Formula  Space group  System  Theory  Remark  Result
β-silicon nitride  -  nitrogen vacancy next to a silicon antisite on the nitrogen site, 3-fold Si-coordinated N site (mean distance 1.73 Å) and 3-fold Si-coordinated N site (mean distance 1.74 Å), total magnetic moment 1 μB for q = +1 and 0 μB for q = 0, metastable configuration for q = +1  DD-r²SCAN  -  charge-state transition level (+/0) referenced to the VBM 2.06 eV; donor ionization energy (+/0) 4.90 eV
wurtzite GaN  P63mc  interstitial F, in its lowest form at each charge  DFT-r2SCAN  not checked against measurements  charge-state transition level (+/-) referenced to the VBM 0.10 eV; pressure dependence of the (+1/-1) level above E$_{V}$, d(E$_{T}$ − E$_{V}$)/dP -11 meV/GPa; rate of change with pressure of E$_{C}$ − E$_{T}$ for the (+1/-1) level 46 meV/GPa
monoclinic HfO2  P21/c  Tc on Hf's site, net spin 2 μB at charge -1 and 1 μB at charge -2  DFT-HSE06  -  charge-state transition level (-/2-) referenced to the VBM 4.90 eV; charge-state transition level (-/2-) under the CBM 0.82 eV
substrate-free 1L 2H-MoSe$_{2}$ with one Al adatom  -  -  r²SCAN+rVV10 with spin–orbit coupling  depends on the cell's size; a carrier spreads over the cell; such values missed their lab check  charge-state transition level (+/0) referenced to the VBM 1.07 eV; donor ionization energy (+/0) 0.39 eV; ε(+1/0) vs. vacuum -4.41 eV
HfZrO4  Pc  vacancy of O next to a vacancy of Zr, an ordered alloy, in its lowest form at each charge  DFT-HSE06  not checked against measurements  charge-state transition level (2-/3-) referenced to the VBM 5.05 eV; pressure dependence of the (-2/-3) level above E$_{V}$, d(E$_{T}$ − E$_{V}$)/dP 5 meV/GPa; rate of change with pressure of E$_{C}$ − E$_{T}$ for the (-2/-3) level 6 meV/GPa
diamond cubic silicon  Fd$\bar{3}$m  zinc in an interstitial position, net magnetization 1 μB (q = +1), 0 μB (q = 0)  DFT-r2SCAN  this method missed its lab check  charge-state transition level (+/0) referenced to the VBM 0.39 eV; donor ionization energy (+/0) 0.38 eV
substitutional Nb on the Zr site in freestanding 1T-ZrSe$_{2}$ monolayer  -  -  rev-vdW-DF2  such values missed their lab check  charge-state transition level (+/0) referenced to the VBM 0.21 eV; donor ionization energy (+/0) 0.25 eV; ε(+1/0) vs. vacuum -5.55 eV; acceptor ionization energy (0/-) 0.48 eV; charge-state transition level (0/-) under the CBM -0.03 eV; ε(0/-1) vs. vacuum -5.28 eV
molybdenite (molybdenum disulfide)  P6$_{3}$/mmc  chlorine in an interstitial position  r²SCAN+rVV10 with HSE06 band edges  a lower state may be missing  charge-state transition level (+/-) referenced to the VBM 0.55 eV; charge-state transition level (+/-) under the CBM 0.93 eV